Computed values

r²SCAN gives Pd3Ni3Ge2Si in P-62m a unit-cell parameter a of 6.211 angstrom, a lattice parameter c of 3.515 angstrom, a mass per unit volume of 9.455 g/cm3, an avg. NN distance rNN of 2.381 angstrom and a minimum interatomic distance of 2.330 angstrom.
r2SCAN+D3(BJ) predicts that S₂Se₄Zr₃ in No. 156 has a unit-cell parameter a of 3.748 angstrom and a lattice parameter c of 18.20 angstrom.
r²SCAN gives PbPdYb in No. 189 a unit-cell parameter a of 7.897 angstrom, a lattice parameter c of 3.779 angstrom, a mass per unit volume of 11.88 g/cm3, an avg. NN distance rNN of 2.940 angstrom and a minimum interatomic distance of 2.859 angstrom.
r²SCAN predicts that a Pb_In center in ordered In₀.₂₅Al₀.₇₅P in No. 7 (1-in-4 replacement) has a unit-cell parameter a of 7.599 angstrom, a b-axis lattice constant of 6.857 angstrom, a lattice parameter c of 7.573 angstrom, an avg. dopant–NN distance (4 neighbors) of 2.680 angstrom and an atomic volume change ΔΩ/Ω0 of 1.124 %.
r²SCAN predicts that a Hg_Ga center in Ca₃GaO in No. 221 (1-in-7 replacement) has a unit-cell parameter a of 4.777 angstrom, an avg. dopant–NN distance (12 neighbors) of 3.429 angstrom and an atomic volume change ΔΩ/Ω0 of 0.434 %.
r²SCAN predicts that BGaLaNi₃ in No. 162 has a unit-cell parameter a of 5.353 angstrom and a lattice parameter c of 6.603 angstrom.
r²SCAN gives a Bi_Sb center in Hf₆InSb in No. 200 (1-in-4 replacement) a unit-cell parameter a of 5.570 angstrom, an avg. dopant–NN distance (12 neighbors) of 3.162 angstrom and an atomic volume change ΔΩ/Ω0 of 0.630 %.
HSE predicts that Lu₂O₄Sr in No. 63 has a unit-cell parameter a of 3.304 angstrom, a b-axis lattice constant of 10.94 angstrom and a lattice parameter c of 10.99 angstrom.
r²SCAN gives Sn substituting for Al in BaAlBO3F2 in P-62c (1 in 6) a unit-cell parameter a of 4.930 angstrom, a lattice parameter c of 9.462 angstrom, an avg. dopant–NN distance (5 neighbors) of 2.116 angstrom and an atomic volume change ΔΩ/Ω0 of 2.759 %.
r2SCAN+rVV10 predicts that Al substituting for Sn (site 1 of 2) in HfSn2Pt2S10 in P3m1 (1 in 6) has a unit-cell parameter a of 3.603 angstrom, a lattice parameter c of 27.28 angstrom, an avg. dopant–NN distance (6 neighbors) of 2.439 angstrom and an atomic volume change ΔΩ/Ω0 of -3.039 %.
r2SCAN+D3(BJ) gives GaIn₇Se₆Te₂ in No. 6 a unit-cell parameter a of 7.045 angstrom, a b-axis lattice constant of 4.065 angstrom and a lattice parameter c of 17.00 angstrom.
r²SCAN gives a Mg_Ru center in B2 RuTi (1-in-16 replacement) a unit-cell parameter a of 3.077 angstrom, an avg. dopant–NN distance (8 neighbors) of 2.716 angstrom and an atomic volume change ΔΩ/Ω0 of 1.019 %.
r²SCAN gives BHf₂N in No. 63 a unit-cell parameter a of 3.336 angstrom, a b-axis lattice constant of 18.52 angstrom, a lattice parameter c of 3.179 angstrom, a mass per unit volume of 12.91 g/cm3, an avg. NN distance rNN of 2.096 angstrom and a minimum interatomic distance of 1.843 angstrom.
GGA-PBEsol gives Al₂Fe₃ in No. 43 a unit-cell parameter a of 8.559 angstrom, a b-axis lattice constant of 12.26 angstrom, a lattice parameter c of 4.605 angstrom, a mass per unit volume of 6.090 g/cm3, an avg. NN distance rNN of 2.438 angstrom and a minimum interatomic distance of 2.423 angstrom.
r²SCAN predicts that Ca₅Ge₃O in No. 69 has a unit-cell parameter a of 10.94 angstrom, a b-axis lattice constant of 10.95 angstrom and a lattice parameter c of 14.72 angstrom.
r²SCAN gives As₄HfPd₄Zr₂ in No. 1 a unit-cell parameter a of 3.914 angstrom, a b-axis lattice constant of 6.629 angstrom and a lattice parameter c of 7.696 angstrom.
r²SCAN gives Cd substituting for Sn in Ca3CoIn3Sn2 in P-62m (1 in 6) a unit-cell parameter a of 7.992 angstrom, a lattice parameter c of 3.983 angstrom, an avg. dopant–NN distance (9 neighbors) of 3.164 angstrom and an atomic volume change ΔΩ/Ω0 of -0.334 %.
r²SCAN predicts that a Si_Al center (site 1 of 2) in Al₂FeMgRh₄ in No. 123 (1-in-8 replacement) has a unit-cell parameter a of 4.236 angstrom, a lattice parameter c of 5.999 angstrom, an avg. dopant–NN distance (8 neighbors) of 2.532 angstrom and an atomic volume change ΔΩ/Ω0 of -0.417 %.
r2SCAN+D3(BJ) gives a Zr_Ta center in 1T-S₂Ta in No. 164 (11.1% Zr doping) a unit-cell parameter a of 3.392 angstrom, a lattice parameter c of 5.912 angstrom, an avg. dopant–NN distance (6 neighbors) of 2.533 angstrom and an atomic volume change ΔΩ/Ω0 of 1.644 %.
GGA-PBEsol gives a N_O center in Au₅O₂Rb₇ in No. 71 (1-in-4 replacement) (remark: doubtful: the cells may differ in a second way, such as a distortion that only some of them made, so their differences needn't come from the stated change) a unit-cell parameter a of 5.538 angstrom, a b-axis lattice constant of 9.456 angstrom, a lattice parameter c of 16.58 angstrom and an atomic volume change ΔΩ/Ω0 of 0.318 %.
GGA-PBEsol predicts that a (001) film of NdTe (about 10 Å thick) has a unit-cell parameter a of 4.467 angstrom, an avg. NN distance rNN of 3.097 angstrom and a vertical distance between the top and bottom atoms of 6.561 angstrom.
GGA-PBEsol predicts that Al₃FeZr₂ in No. 194 (remark: not the ground state) has a unit-cell parameter a of 5.215 angstrom and a lattice parameter c of 8.243 angstrom.
r²SCAN predicts that Co₈Ta in No. 139 has a unit-cell parameter a of 7.607 angstrom and a lattice parameter c of 3.544 angstrom.
Experiment gives O2Pb (P42/mnm) a = 4.95 Å. r²SCAN gives β-O₂Pb a unit-cell parameter a of 4.985 angstrom and a lattice parameter c of 3.405 angstrom.